First-principles data

Task: estimate the r²SCAN+rVV10 result for RhSSb (space group Pca2_1).
Answer: E_f -0.69 eV per atom